DFT results

PBEsol ΔSCF on r²SCAN geometries run on MgO in Fm-3m, Ga on Mg's site next to interstitial H, charge -2, atom: Mg with 1 H at 1.78 Å and 6 O at 2.13 to 2.24 Å, 1.8 Å from the defect (remark: such values missed their lab check, which had only other elements; the frozen core may make Mg's shifts 10 to 20% too large) finished: Mg 2p XPS chemical shift relative to the defect-free host = -0.69 eV
PBEsol ΔSCF on r²SCAN geometries run on wurtzite AlN, substitutional yttrium on the aluminum site adjacent to substitutional magnesium on the aluminum site, charge -1, atom: Mg with 4 N at 2.00 to 2.06 Å, part of the defect (remark: such values missed their lab check, which had only other elements; the frozen core may make Mg's shifts 10 to 20% too large) finished: ΔE_B(Mg 2p) relative to Mg_Al (q = -1) = 0.01 eV